First-principles data

Calculations on gaseous Si(SiMe3)F3 (name: trifluoro(trimethylsilyl)silane) with ωB97M-V//ωB97X-D3(BJ) yield a Si(3p) character of the hole left by vertical ionisation of 38 %, a C(2p) character of the hole left by vertical ionisation of 17 %, a F(2p) character of the hole left by vertical ionisation of 16 %, a Si(3s) character of the hole left by vertical ionisation of 13 %, a H(1s) character of the hole left by vertical ionisation of 9 % and a proportion of the orbital losing an electron on vertical ionization that is not described by the free atoms' occupied shells of 5 %.
With ωB97M-V//ωB97X-D3(BJ), we obtain for gaseous SiMe2(vinyl) (name: dimethyl(vinyl)silicon) a Si(3p) character of the hole left by vertical ionisation of 61 %, a C(2p) character of the hole left by vertical ionisation of 18 %, a Si(3s) character of the hole left by vertical ionisation of 10 %, a H(1s) character of the hole left by vertical ionisation of 7 % and an RMS radius of the vertically ionized orbital of 1.9 Å.
With ωB97M-V//ωB97X-D3(BJ), we obtain for gaseous Hf(SiH3)Cl3 (name: trichloro(silyl)hafnium) a Si(3p) character of the hole left by vertical ionisation of 52 %, a Hf(5d) character of the hole left by vertical ionisation of 21 %, a H(1s) character of the hole left by vertical ionisation of 10 %, a Hf(6s) character of the hole left by vertical ionisation of 7 %, a proportion of the orbital losing an electron on vertical ionization that is not described by the free atoms' occupied shells of 6 % and an RMS radius of the vertically ionized orbital of 1.7 Å.
With ωB97M-V//ωB97X-D3(BJ), we obtain for gaseous SiH2(nBu) (name: butyldihydridosilicon) a Si(3p) character of the hole left by vertical ionisation of 74 %, a Si(3s) character of the hole left by vertical ionisation of 9 %, a H(1s) character of the hole left by vertical ionisation of 9 %, a C(2p) character of the hole left by vertical ionisation of 5 % and an RMS radius of the vertically ionized orbital of 1.7 Å.
With ωB97M-V//ωB97X-D3(BJ), we obtain for gaseous Si(nBu)Cl2 (name: butyldichlorosilicon) a Si(3p) character of the hole left by vertical ionisation of 42 %, a Cl(3p) character of the hole left by vertical ionisation of 22 %, a Si(3s) character of the hole left by vertical ionisation of 18 %, a C(2p) character of the hole left by vertical ionisation of 9 %, a H(1s) character of the hole left by vertical ionisation of 4 % and a proportion of the orbital losing an electron on vertical ionization that is not described by the free atoms' occupied shells of 5 %.
Calculations on gaseous Si(SiH3)Cl2 (name: dichloro(silyl)silicon) with ωB97M-V//ωB97X-D3(BJ) yield a Si(3p) character of the hole left by vertical ionisation of 55 %, a Cl(3p) character of the hole left by vertical ionisation of 21 %, a Si(3s) character of the hole left by vertical ionisation of 14 %, a H(1s) character of the hole left by vertical ionisation of 4 %, a proportion of the orbital losing an electron on vertical ionization that is not described by the free atoms' occupied shells of 6 % and an RMS radius of the vertically ionized orbital of 1.9 Å.
Calculations on gaseous SiMe2(SiMe3) (name: dimethyl(trimethylsilyl)silicon) with ωB97M-V//ωB97X-D3(BJ) yield a Si(3p) character of the hole left by vertical ionisation of 76 %, a H(1s) character of the hole left by vertical ionisation of 8 %, a Si(3s) character of the hole left by vertical ionisation of 7 %, a C(2p) character of the hole left by vertical ionisation of 6 % and an RMS radius of the vertically ionized orbital of 1.9 Å.
With ωB97M-V//ωB97X-D3(BJ), we obtain for gaseous Zr(SiH3)Cl3 (name: trichloro(silyl)zirconium) a Si(3p) character of the hole left by vertical ionisation of 50 %, a Zr(4d) character of the hole left by vertical ionisation of 26 %, a H(1s) character of the hole left by vertical ionisation of 10 %, a Zr(5s) character of the hole left by vertical ionisation of 6 %, a proportion of the orbital losing an electron on vertical ionization that is not described by the free atoms' occupied shells of 6 % and an RMS radius of the vertically ionized orbital of 1.7 Å.
With ωB97M-V//ωB97X-D3(BJ), we obtain for gaseous SiCl2(NEtMe) (name: dichloro(ethylmethylamido)silicon) a Si(3p) character of the hole left by vertical ionisation of 28 %, a Si(3s) character of the hole left by vertical ionisation of 23 %, a Cl(3p) character of the hole left by vertical ionisation of 20 %, a N(2p) character of the hole left by vertical ionisation of 18 %, a proportion of the orbital losing an electron on vertical ionization that is not described by the free atoms' occupied shells of 5 % and an RMS radius of the vertically ionized orbital of 1.9 Å.
With ωB97M-V//ωB97X-D3(BJ), we obtain for gaseous GaMe2(SiH3) (name: dimethyl(silyl)gallium) a Si(3p) character of the hole left by vertical ionisation of 39 %, a C(2p) character of the hole left by vertical ionisation of 24 %, a Ga(4p) character of the hole left by vertical ionisation of 15 %, a H(1s) character of the hole left by vertical ionisation of 12 %, a proportion of the orbital losing an electron on vertical ionization that is not described by the free atoms' occupied shells of 5 % and an RMS radius of the vertically ionized orbital of 2.1 Å.
With ωB97M-V//ωB97X-D3(BJ), we obtain for gaseous SiMe2(OH) (name: hydroxodimethylsilicon) a Si(3p) character of the hole left by vertical ionisation of 53 %, a Si(3s) character of the hole left by vertical ionisation of 15 %, an O(2p) character of the hole left by vertical ionisation of 10 %, a C(2p) character of the hole left by vertical ionisation of 8 %, a H(1s) character of the hole left by vertical ionisation of 7 % and a proportion of the orbital losing an electron on vertical ionization that is not described by the free atoms' occupied shells of 5 %.